Simulation summary

nitrided SiO2 layer on (001)-oriented Si, Si atom (bonded to 3 O at 1.60 to 1.63 Å and 1 Se at 2.22 Å; bonded to the added Se; 2.2 Å into the amorphous SiO2 from the interface) at an N dangling bond (backed by two Si) with Se in place of the N (charge 0; 2.1 Å into the amorphous SiO2 from the interface) in a stack; r2SCAN ΔSCF on HSE06 geometries (remark: atoms' shifts narrowly missed their lab check; one small model of the interface; the frozen core made Si's shifts 12% too large in test molecules); defect-induced shift in the Si 2p binding energy of the same atom: -0.06 eV